Compound & Symmetry & System & Functional & Remark & Result \\
\hline
Mg$_{2}$CdO$_{3}$(010) surface & Cc & terminated by MgCdO over O, from the bulk band edges & hybrid DFT (HSE06) & - & electron affinity 3.37 eV \\
Nb$_{2}$Se$_{9}$ & P-1 & point defect Cl$_\text{Se}$, most favourable growth environment for this defect, position 2i, (x, y, z) = (0.23, 0.43, 0.09) & r2SCAN+rVV10 with HSE06 band edges & further charges may be stable & formation energy with Fermi level at valence band top (charge -1) 0.94 eV \\